Computed values

Formula; Case; Method; Remark; Mean static permittivity; Static permittivity along a; Static permittivity along b; Static permittivity along c
TiO2:Pb,H (rutile, 1 Pb_Ti + 2 H_i in 16 f.u.); stress-free P1 phase, most stable arrangement tested, ideal rutile frame with a ≤ b, single-domain state at fixed strain and 0 K; LDA; "the same calculation in r2SCAN+rVV10 missed its lab check; the rutile cell can't hold a distortion that may lower it; the gap is narrow, which makes responses unsure; undoped rutile TiO2 comes out much too soft"; 117; 99.4; 99.7; 151